Simulation summary

compound	space group	case	method	remark	result
water-induced W–O bond scission in aqueous WO₂(OH)-OWO₂OH (a molecular model of WO₃)	-	pure-water hydrolysis, 4 explicit water molecules added	r²SCAN-D4/SMD//B3LYP-D4	this method missed its lab check; includes the metal's uptake of water; the metal may hold too few waters; forms with a further bridge, which can be much lower, were left out	G_rel of the reactant complex (RC) at 25 °C, with the infinitely separated reactants set to zero -61.4 kJ mol⁻¹; Gibbs energy of the activated complex for tungsten–oxygen bond rupture minus that of the isolated reactants at 25 °C -15.2 kJ mol⁻¹; relative free energy of the product complex (PC) at 25 °C, with the sum of the isolated reactants set to zero -32.9 kJ mol⁻¹
C	Fd-3m	Na interstitial at the (111) ISF, net charge +1, measured from its minimum-energy position in the bulk	PBEsol on rescaled r²SCAN geometries (VASP)	not checked against measurements	site energy at 1.0 Å from the fault center with 6 C neighbors -3.046 eV
the reaction Mo(NH3)(PF3)3* → Mo(NH2)(PF3)3* + H* on Mo/N-terminated β-Mo2N(001)	-	-	r²SCAN+rVV10//rev-vdW-DF2	the same calculation in rev-vdW-DF2 missed its lab check; only an estimate, as no saddle converged	activation energy (E_a) relative to the adsorbed reactant state 0.52 eV
Ru(0001) (clean surface)	-	ordered monolayer of the carboxylic acid C7H5F9O2 (R-COOH → RCOO* + ½ H2, R = 1H,1H,2H,2H-perfluorohexyl), coverage 2.65 molecules nm⁻², 1 per surface cell	BEEF-vdW on rev-vdW-DF2 geometries	not checked against measurements	monolayer formation energy per molecule from the uncoated substrate and the vapor (negative values favorable) -1.44 eV; substrate workfunction (WF) before SAM deposition 5.24 eV
non-crystalline In–Ga–Zn oxide with [In]:[Ga]:[Zn] = 10:1:1	-	In atom (bonded to 6 O at 2.10 to 2.28 Å), pristine, quenched model 6	LAK on r²SCAN geometries	such values missed their lab check, which had only other elements; a learned potential made the glass; the sign means little, as η is near 1	¹¹⁵In quadrupolar coupling constant C_Q -180 MHz
alpha-quartz GeO2	P3121	Y on Ge's site next to Y on Ge's site, charge -1, spin 1/2, about C1 symmetry	DFT-HSE06	this charge is never the stable one	net spin magnetization summed over all Ge sites -0.02 electrons; net spin magnetization summed over all O sites 1.02 electrons; net spin magnetization summed over all Y sites 0.00 electrons
decomposition of adsorbed WO₂Cl₂ to adsorbed WOCl₂ and adsorbed O on silicon-terminated tetragonal WSi₂(112) with 12.1 preadsorbed oxygen atoms per square nanometer	-	1.24 nm² surface supercell	harmonic transition-state theory on rev-vdW-DF2	this method missed its lab check on clean surfaces' barriers; the surface itself rearranges; the layer rearranges into a higher form than its reference, and a lower one may exist; an adsorbed state may be short-lived; it may split as it lands; the barrier may be far too high, as the path may not begin at the reactant's lowest pose; may include a further rebuilding of the surface; only an estimate, as no saddle converged; may be too fast, as any rise to the separated fragments isn't counted	log₁₀ of the forward rate constant k_f (s⁻¹) at 200 °C 9.1; log₁₀ of the forward rate constant k_f (s⁻¹) at 300 °C 9.7; log₁₀ of the forward rate constant k_f (s⁻¹) at 400 °C 10.1
Si-doped wurtzite Al₀.₇₅Sc₀.₂₅N with Si on 6.25% of cation sites and charge-compensating vacancies on 2.08% of cation sites	-	(0001)-oriented film at +3% epitaxial strain, biaxial, one Al₃₂Sc₁₂Si₃N₄₈ special quasirandom structure, uniform switching through the hexagonal layered (h-BN-type) phase	r²SCAN+rVV10	-	volume per cation site at the transition state 20.59 Å3; c/a at the transition state 1.313; calculated band gap E_g (at the transition state) 2.23 eV
tetragonal SrTiO3	I4/mcm	Tc on Ti's site, charge +2, spin 1/2, about C1 symmetry, nucleus: Sr with 12 O at 2.65 to 2.87 Å, 3.42 Å from the atom with the most spin	DD-PBE0 on HSE06 geometries	some of the distortion may be the host's own	⁸⁷Sr QCC (eQV_zz/h) 11.8 MHz; integrated spin magnetization in the atom's Voronoi volume 0.001 electrons
zircon-type HfSiO₄	-	diffusion of interstitial Mn, path: the lowest for long-range travel along one line, charge +3	DFT-r2SCAN	the supercell may bias an open shell's anisotropy; not checked against measurements	lowest principal value of the migration dipole tensor, P_saddle − ⟨P_ground⟩ with the ground state averaged over its orientations (positive when it dilates the lattice) -2.8 eV; middle eigenvalue of ΔP = P_saddle − ⟨P_ground state⟩, with ⟨ ⟩ the average over orientations (positive for lattice expansion) 1.3 eV; maximum eigenvalue of the elastic dipole difference P_saddle − ⟨P_gs⟩, with ⟨ ⟩ the average over orientations (positive = expansive) 3.5 eV
(110) surface of GaAs with one OH group bonded to each outermost gallium and one hydrogen atom to each outermost arsenic	-	band of the skeletal bend at Mo bonded to Cl and three O (mixed with the skeletal bend at Ga bonded to three As and O; one mode per cell) at the reacting site after the step O-H* + MoO2Cl2 → O-MoO2Cl* + HCl, 1.4 nm² supercell	r²SCAN+rVV10	not checked against measurements; the product may have lower forms	IR intensity per cell with the field normal to the surface 1.4 km/mol
m-phase ZrO₂ (P21/c) with a tin content of 6.25% of all cations	-	Zr₃₀Sn₂O₆₄ SQS supercell, one configuration, matched to the polar phase's (001) plane at +2% biaxial strain, own lowest-energy orientation	r²SCAN+rVV10	-	effective coordination number around Sn 6.2; average bond length l_av of Sn 2.096 Å; effective coordination number around Zr 6.6; average bond length l_av of Zr 2.139 Å; effective coordination number around O 3.4; average bond length l_av of O 2.139 Å
monoclinic ZrO₂	-	Ptᵢ, ground-state configuration along the migration path	DFT-HSE06	a rival form or path lies close; not checked against measurements	relaxation volume at charge +2, Fermi level at the top of the valence band 12.4 Å3; relaxation volume for q = +2, E_F at the CBM 11.3 Å3
wz-GaN:Mg,Hf with 16.7% Mg and 16.7% Hf as percentages of all cation sites	-	(0001)-oriented film at -2% epitaxial strain, biaxial, one Ga₃₂Mg₈Hf₈N₄₈ special quasirandom structure, uniform switching through the hexagonal layered (h-BN-type) phase	r²SCAN+rVV10	this method missed its lab check; real films switch at far lower fields	intrinsic coercive field from max. dE/dP along the path, forward switching 35.9 MV/cm; ideal coercive field from the steepest point of the switching energy profile, backward 36.2 MV/cm
amorphous SiO₂ surface with 4.1 OH groups per nm²	-	band of the O-H stretch of hydrogen-bonded OH bonded to Si (the higher in wavenumber of 2 such; one mode per cell) at the reacting site before the step O-H* + O-Hf(OH)3* → (O)2Hf(OH)2* + H2O (earlier: HfCl4 binds at O-H and loses Cl as HCl, then H2O replaces the grafted group's Cl with OH, releasing HCl (three times)), 1.5 nm² supercell	DFT-PBEsol	one small patch, and a learned potential made the glass	mean length of the bonds involved in the stretch 0.991 Å
substrate-free cubic CeO₂ film (Fm-3m fluorite phase, (111) orientation, 6 cation layers)	-	1×2 cell, bare, 2 La on Ce sites and 1 O vacancy per 102 Å² cell, dopants in the outermost cation layer	PBEsol on r²SCAN+rVV10 geometries	not checked against measurements	solution energy (taking up hexagonal La2O3 and giving off fluorite CeO2) -0.325 eV per La; doping-induced change in the vacuum level difference (dopant-side surface minus opposite surface) -0.19 eV
EtOH adsorbed on 4H-SiC(000-1), with one H on each top C atom	-	molecular adsorbate, areal density 1.02 nm⁻²	r²SCAN+rVV10	-	shortest nonbonded H···H distance between adsorbate and surface 2.04 Å
polar orthorhombic (Pca21) HfO2 with Si on 6.25% of the cation sites and Ti on 6.25% of the cation sites	-	stress-free, one quasi-random Hf28Si2Ti2O64 cell	HSE06 on r²SCAN+rVV10 geometries	not checked against measurements; the polar phase is strongly distorted	calculated band gap E_g (counting any defect levels) 4.74 eV
non-crystalline In–Ga–Zn oxide with [In]:[Ga]:[Zn] = 1:2:1	-	H atom (neighbours In at 1.76 Å (which has 4 O), Zn at 1.94 Å (3 O); nearest O at 2.67 and 2.76 Å) at an O vacancy holding one H (charge -1; as H on metal; the missing O was bonded to 1 In, 1 Ga and 1 Zn; nearest metals Zn at 1.7 Å, Ga at 1.9 Å, In at 2.6 Å, Ga at 3.0 Å and Ga at 3.4 Å)	HSE06 on r²SCAN geometries	such values missed their lab check, which had only other elements; a learned potential made the glass; it may ionize in a larger cell; metals trap two of the electrons, and in HSE06 such forms are almost never as stable as charge +1	quadrupolar coupling C_Q(²H) 0.063 MHz; electric field gradient asymmetry parameter 0.18
nickel at the coincidence-lattice interface of iridium (111) with the aluminum-terminated (0001) face of α-phase Al₂O₃	-	Γ = 1/0.77 atoms/nm², 3:1 interface supercell, twisted by 30°, Al₂O₃ lattice strained -1.1% and -1.1%	DFT-r2SCAN	not checked against measurements; an idealized interface, with no sites tried inside the Al2O3; the cell's two interfaces act on each other across the thin layer	segregation energy at the most stable site, relative to a substitutional site in bulk Ir (negative = favorable segregation) -0.32 eV
non-crystalline In–Ga–Zn oxide with [In]:[Ga]:[Zn] = 3:2:1	-	In atom (bonded to 5 O; to 6 O without the defect; 2.33 Å from the defect) at an O vacancy holding two H (charge +2; as one H on metal and a hydroxyl; the missing O was bonded to 2 In and 2 Ga; nearest metals Ga at 1.7 Å, In at 2.3 Å, In at 2.4 Å, Ga at 2.6 Å and In at 3.5 Å)	HSE06 on r²SCAN geometries	such values missed their lab check, which had only other elements; a learned potential made the glass	¹¹⁵In quadrupolar coupling constant C_Q -222 MHz
substrate-free HfO₂ film 8 cation layers thick, cut parallel to the (011) plane of the non-polar Pbcn crystal	-	hkl in the 4.9 × 5.7 × 5.2 Å cell setting, 2 H₂O/38 Å² adsorbed on each face	one-shot HSE06 on r²SCAN+rVV10 orbitals and geometries	not checked against measurements	E_form from bulk monoclinic P21/c and free molecular H₂O at 0 K 180.9 meV per cation; E(parent bulk) − E(monoclinic P21/c bulk) 65.4 meV per cation
CH₃CH₂CH₂(ads) → CH₃CH₂CH(ads) + H(ads) on Al-terminated Ni₂Al₃(10-11)	-	-	harmonic transition-state theory on optB88-vdW//rev-vdW-DF2	the same calculation in rev-vdW-DF2 missed its lab check on barriers	log₁₀ of the forward rate constant k_f (s⁻¹) at 200 °C -1.1; log₁₀ of the forward rate constant k_f (s⁻¹) at 300 °C 1.3; log₁₀ of the forward rate constant k_f (s⁻¹) at 400 °C 3.0; base-10 logarithm of the per-site reverse rate constant in s⁻¹ at 300 °C and unit coverages 0.2
F-terminated Si(100)-(2×1) (one F per dimer atom)	-	etch step (*Si)2(*SiF)SiF + F2(g) → (*Si)(*SiF)SiF2 + *SiF (F2 breaking the Si-Si back bond; doped with P; P in place of a subsurface Si, two bonds from the site), 1.18 nm² supercell	HSE06-D3(BJ)//r²SCAN+rVV10	not checked against measurements; a state is metallic, and so sensitive to the k-mesh; for very heavy doping, and the dopant's effect is uncertain by about 0.1 eV; its electronic state is in doubt	energy of the product state with respect to the non-interacting reactants -6.84 eV